crystal & system & theory & remark & result \\
\hline
vacancy-compensated Ba-doped Pca2₁ Hf₀.₅Zr₀.₅O₂, Ba on 9.38% of cation sites and vacancies on 4.69% of O sites & 0 GPa, Zr₁₅Hf₁₄Ba₃O₆₁ quasirandom supercell, single configuration, single domain, 1-axis on the long axis, 3-axis on the polarization vector as defined from cubic fluorite & LDA & not checked against measurements; a more distorted form of the stress-free polar phase is lower & elastic tensor component C11 327 GPa; elastic tensor component C22 290 GPa; elastic tensor component C33 316 GPa; elastic tensor component C23 102 GPa; elastic tensor component C13 139 GPa; elastic tensor component C12 156 GPa \\
wurtzite GaN co-doped with Mg (8.33% of cation sites) and Si (8.33% of cation sites) & (0001) thin film under -2% biaxial strain, one quasirandom Ga₄₀Mg₄Si₄N₄₈ supercell, monodomain state & r²SCAN & not checked against measurements & elastic tensor component C11 385 GPa; elastic tensor component C12 159 GPa; elastic tensor component C13 102 GPa; elastic tensor component C33 419 GPa; elastic tensor component C44 91 GPa \\
polar orthorhombic (Pca21) Hf0.5Zr0.5O2 with Ti on 6.25% of the cation sites & (111) film at -1% biaxial strain, one quasi-random Hf15Zr15Ti2O64 cell, single domain, axis 1 the long one and 3 along the polarization as counted from fluorite & LDA & not checked against measurements & elastic tensor component C11 430 GPa; elastic tensor component C22 409 GPa; elastic tensor component C33 384 GPa; elastic tensor component C23 138 GPa; elastic tensor component C13 136 GPa; elastic tensor component C12 179 GPa \\
polar orthorhombic (Pca21) Hf0.5Zr0.5O2 with Y on 6.25% of the cation sites and compensating vacancies on 1.56% of the O sites & (111) film at 0% biaxial strain, one quasi-random Hf15Zr15Y2O63 cell, single domain, axis 1 the long one and 3 along the polarization as counted from fluorite & PBEsol & not checked against measurements & elastic tensor component C11 361 GPa; elastic tensor component C22 372 GPa; elastic tensor component C33 369 GPa; elastic tensor component C23 126 GPa; elastic tensor component C13 116 GPa; elastic tensor component C12 147 GPa \\